crystal; case; method; remark; result
Mn-doped Si3Ge (P-4m2, 2.08% of Si sites substituted, 7.5×10²⁰ cm⁻³); ordered alloy, charge-neutral dopants repeated periodically, Si_2Ge_2-coordinated site, cell at the pristine-host r2SCAN lattice, site symmetry mm2 (C2v), spin-orbit omitted; HSE06 on r2SCAN geometries; "not checked against measurements; another form is close in energy, and other methods may prefer it; its carriers are neither clearly free nor bound; the valence band edge is ill-defined"; "shift on doping of the fourth-lowest level into which the valence band edge splits (majority spin) 0.721 eV; spectral weight of the fourth-lowest level into which the valence band edge splits (majority spin) 25 %"
atomic N on CH2CHCHCH2-precovered Mo(110) (1.8 CH2CHCHCH2/nm²); lateral cell area: 1.12 nm²; optB88-vdW//rev-vdW-DF2; "the same calculation in rev-vdW-DF2 missed its lab check on clean surfaces; the layer has a lower arrangement that the search missed"; "ΔE_form (ref. NH3(g) and H2(g)) -1.13 eV; E_ads − E_ads(clean surface), positive if weaker -0.12 eV"